{"formula": "(101)-oriented alpha-cristobalite SiO₂ with 4.9 Q3 Si-OH surface sites per nm²", "case": "band of the C-C stretch of CH bonded to two C and Ir (mixed with the scissor of CH2 bonded to two C; bend of CH bonded to two C and Ir; one mode per cell) at the reacting site after the step O-H* + Ir(MeCp)(chd) → O-Ir(chd)* + MeCpH (chd = 1,3-cyclohexadiene), computational cell 1.6 nm² in area", "xc": "GGA-PBEsol", "remark": "such values missed their lab check in r2SCAN+rVV10; the product may have lower forms", "harmonic frequency [cm-1]": 1405}